First-principles data

BaAuSn2 [Cmcm] by r²SCAN => real part of the dielectric constant at a wavelength of 633 nm 1.8, imaginary part of the relative permittivity at 633 nm 15
Y2Ni2Ir5 [R-3m] by r²SCAN => real part of the dielectric constant at a wavelength of 633 nm -8.7, imaginary part of the relative permittivity at 633 nm 30
Ru2MoAl [P4/mmm] by r²SCAN => real part of the dielectric constant at a wavelength of 633 nm 8.4, imaginary part of the relative permittivity at 633 nm 30
Y5NiAg4 [P4/mmm] by r²SCAN => real part of the dielectric constant at a wavelength of 633 nm -3.4, imaginary part of the relative permittivity at 633 nm 7.2